Computed values

nickel disilicide, (112) facet, fluorite structure, unreconstructed, terrace ending in a whole Si-Ni-Si layer, vicinal to (111), lowest-energy edge termination in PBEsol at midway chemical potentials, whose least coordinated atom is Si with 5 neighbours, stoichiometric by RPBE on rescaled PBEsol geometries (remark: not checked against measurements) -> surface energy 1.12 J/m2
a free-standing (110) film of 8 cation layers cut from polar orthorhombic (Pca21) HfO2, polar axis c, with 3 HF taken up on each face per 36 Å² cell by r2SCAN+rVV10 (remark: not checked against measurements) -> surface energy (mean of both faces, relative to the crystal and free HF at 0 K) -0.96 J/m2, E − E<sub>ref</sub> (ref.: bulk monoclinic P21/c with isolated HF at 0 K) -228.5 meV per cation, ΔE<sub>bulk</sub> of the parent phase relative to the m-phase (P21/c) 44.8 meV per cation, integral adsorption energy per HF, starting from the uncovered film (negative for exothermic uptake) -2.303 eV
freestanding corundum-type Ga<sub>2</sub>O<sub>3</sub> (α phase, R-3c) nanosheet with (01-12) faces and a thickness of 4 cation layers, clean slab, indexed to a 5.0 × 5.0 × 13.4 Å bulk cell by PBEsol on r2SCAN+rVV10 geometries (remark: not checked against measurements) -> surface energy (mean of both faces) 1.36 J/m2, energy relative to the bulk β (C2/m) phase 588.2 meV per cation, energy of the crystal that it was cut from relative to the bulk β (C2/m) phase 24.7 meV per cation, magnitude of the vacuum-level offset between the two faces 0.00 eV
unsupported (001) nanosheet comprising 3 cationic layers of orthorhombic Pca21-Hf<sub>0.5</sub>Zr<sub>0.5</sub>O<sub>2</sub>, spontaneous polarization along c, Hf and Zr on alternating atomic planes, 1 F⁻ per 26 Å² added at the positive surface with an equal number of O exchanged for F at the negative one by LDA on r2SCAN+rVV10 geometries (remark: not checked against measurements) -> surface energy (mean of both faces, relative to the crystal and free HF and H2O at 0 K) 1.16 J/m2, E<sub>rel</sub> w.r.t. bulk monoclinic P21/c, HF(g) and H<sub>2</sub>O(g) at 0 K 681.4 meV per cation, ΔE<sub>bulk</sub> of the parent phase relative to the m-phase (P21/c) 43.9 meV per cation, total-energy change from the pristine slab per charge pair introduced at the surfaces, with HF as reactant and H<sub>2</sub>O as product (negative = exothermic) -4.177 eV, vacuum level of the positively polarized surface relative to the negatively polarized surface -1.24 eV
molybdenum disilicide (I4/mmm), (101) facet, outer planes as cut: Mo/Si/Si/Mo at depths of 0.0/1.0/2.0/3.0 Å, axes: 3.2 × 3.2 × 7.9 Å by rev-vdW-DF2 (remark: not checked against measurements) -> surface energy (at mid-range chemical potentials) 3.87 J/m2, surface energy (Si-poor limit) 3.56 J/m2, surface energy (Si-rich limit) 4.19 J/m2
unsupported (001) nanosheet comprising 6 cationic layers of orthorhombic Pca21-ZrO<sub>2</sub>, polar c axis, 27 Å² surface cell with 2 H<sub>2</sub>O adsorbed per face and 1 H⁺ moved from the P+ face to the P− face by LDA on r2SCAN+rVV10 geometries (remark: not checked against measurements) -> surface energy (mean of both faces, relative to the crystal and free H2O at 0 K) -0.61 J/m2, E − E<sub>ref</sub> (ref.: bulk monoclinic P21/c with isolated H<sub>2</sub>O at 0 K) -128.5 meV per cation, ΔE<sub>bulk</sub> of the parent phase relative to the m-phase (P21/c) 40.1 meV per cation
cubic MgO (110) slab model (rock salt, Fm-3m, 10 cation layers, no substrate), 2×2 cell, with 2 × (O replaced by 2 F) on each face per 50 Å² cell by r2SCAN on r2SCAN+rVV10 geometries (remark: not checked against measurements) -> surface energy (mean of both faces, relative to the crystal and free HF and H2O at 0 K) 0.06 J/m2, energy relative to the bulk rock salt (Fm-3m) phase and free HF and H2O at 0 K 9.8 meV per cation, reaction energy ΔE<sub>r</sub> of the pristine film with HF, releasing H<sub>2</sub>O, per O replaced by 2 F (negative if favourable) -3.799 eV, magnitude of the vacuum-level offset between the two faces 0.00 eV
aluminum (Fm-3m), (111) facet, reconstruction not included by r2SCAN+rVV10 on rescaled PBEsol geometries (remark: not checked against measurements) -> surface energy 1.09 J/m2 [measured: Al (Fm-3m): mean surface energy 0.98 J/m²]
RhSi (Pnma), (011) surface, outer planes as cut: Rh2/Rh2/Si2/Si2 at depths of 0.0/0.3/1.0/2.1 Å, axes: 5.6 × 3.1 × 6.4 Å by rev-vdW-DF2 (remark: not checked against measurements) -> surface energy (at mid-range chemical potentials) 2.89 J/m2, surface energy (Si-poor limit) 2.48 J/m2, surface energy (Si-rich limit) 3.29 J/m2
tungsten (Im-3m), (750) facet, off-cut from (110), not reconstructed by r2SCAN+rVV10 on rescaled PBEsol geometries (remark: not checked against measurements) -> surface energy 4.19 J/m2 [measured: W (Im-3m): mean surface energy 2.8 J/m² (crystal-vapor)]
titanium disilicide (Fddd), (111) facet, outer planes as cut: Si/Si/Si/Ti at depths of 0.0/0.3/1.2/1.5 Å, axes: 4.8 × 8.3 × 8.5 Å by rev-vdW-DF2 (remark: not checked against measurements) -> surface energy (at mid-range chemical potentials) 2.04 J/m2, surface energy (Si-poor limit) 2.07 J/m2, surface energy (Si-rich limit) 2.01 J/m2
rhodium (Fm-3m), (112) facet, off-cut from (111), not reconstructed by RPBE on rescaled PBEsol geometries (remark: not checked against measurements) -> surface energy 2.12 J/m2
ruthenium (P6<sub>3</sub>/mmc), (2-1-10) facet, unreconstructed stepped surface, (10-10) terraces with closely spaced top two planes, PBEsol minimum-energy edge termination with 7-fold coordinated Ru as its least coordinated atom by LDA on rescaled PBEsol geometries (remark: not checked against measurements) -> surface energy 4.07 J/m2
PtSi (Pnma), (011) surface, outer planes as cut: Si2/Si2/Pt2/Pt2 at depths of 0.0/1.0/1.9/2.2 Å, axes: 5.7 × 3.6 × 6.0 Å by rev-vdW-DF2 (remark: not checked against measurements; the surface reconstructs far from this termination) -> surface energy (at mid-range chemical potentials) 1.77 J/m2, surface energy (Si-poor limit) 1.99 J/m2, surface energy (Si-rich limit) 1.56 J/m2
cobalt monosilicide (P2<sub>1</sub>3), (301) facet, outer planes as cut: Si/Si/Si2/Co at depths of 0.0/0.1/0.3/0.6 Å by RPBE//rev-vdW-DF2 (remark: not checked against measurements) -> surface energy (at mid-range chemical potentials) 1.90 J/m2
copper dialuminide (I4/mcm), (211) facet, outer planes as cut: Al/Al/Al/Al at depths of 0.0/0.3/0.4/0.7 Å, axes: 6.0 × 6.0 × 4.9 Å by rev-vdW-DF2 (remark: not checked against measurements) -> surface energy (at mid-range chemical potentials) 1.17 J/m2, surface energy (Al-poor limit) 1.19 J/m2, surface energy (Al-rich limit) 1.15 J/m2